Calculated properties

amorphous InGaZnO4, O atom (neighbours Ga at 1.91 Å (which has 4 O), Zn at 2.02 Å (4 O), In at 2.04 Å (5 O), In at 2.41 Å (6 O)), defect-free, quenched sample 3, 1 eV broadening, energy scale calibrated to ZnO's measured peak
functional: r²SCAN with half a core hole
remark: such values missed their lab check; a learned potential made the glass
onset of the O K-edge absorption (where the cross-section reaches 0.25 Mb): 531.77 eV
centroid of the O K-edge absorption (over 528 to 548 eV): 538.76 eV
peak energy of the O K-edge absorption (1st of 4 peaks): 533.7 eV
peak energy of the O K-edge absorption (2nd of 4 peaks): 535.5 eV
peak energy of the O K-edge absorption (3rd of 4 peaks): 537.6 eV
peak energy of the O K-edge absorption (4th of 4 peaks): 539.6 eV